First-principles data

Within r2SCAN meta-GGA, the (11-20) surface of MgLa2MnO6 (space group R-3) (11.0-Å-thick slab) is found to have a conduction band minimum below the vacuum level of 4.13 eV. PtAuAg10 (space group Cm) was studied in PET-OMAD-S (machine-learned potential), where its ΔHf equals 0.00 eV/atom.